GeSi3O8 [Cmmm] by PBE -> electron effective mass 0.43 electron masses
Sc3InN4 [Cmmm], uniaxial strain ∥ [001]: +1% by PBE -> electron effective mass 0.31 electron masses
Zn3SeTe2 [I-4m2], +2.4% uniaxial strain along [001], other dimensions held by rev-vdW-DF2 -> electron effective mass 0.07 electron masses
Zn2Cd4SeTe5 [Pmm2], +2.4% biaxial strain parallel to (010), zero out-of-plane strain by LDA -> electron effective mass 0.04 electron masses
Ca2TiSiO6 [Fm-3m] by r2SCAN -> electron effective mass 1.10 electron masses
TaNbO5 [Cmcm], external pressure of 2 GPa by PBE -> electron effective mass 0.42 electron masses
SiGeO4 [P21/c], +2.25% biaxial strain in the (001) plane, other dimensions held by r2SCAN -> electron effective mass 0.35 electron masses
MgPbZnS3 [Imm2] by rev-vdW-DF2 -> electron effective mass 0.33 electron masses
BiGe2SbTe5 [P3m1] by PBE -> electron effective mass 0.10 electron masses
Sb2S3 (antimony trisulfide), ultrathin sheet by PBEsol -> electron effective mass 0.20 electron masses
Mo4SeTe7 [P3m1], uniaxial strain ∥ [1-100]: +0.5% by LDA -> electron effective mass 0.79 electron masses
CrOCl, sheet by r2SCAN -> electron effective mass 1.22 electron masses